Ba$_8$Cu$_3$Au$_3$Zn$_2$ (P1) by DFT (PBEsol) -> D(E) averaged from about 0.4 eV below to about 0.4 eV above E$_F$ 0.759 states/eV per atom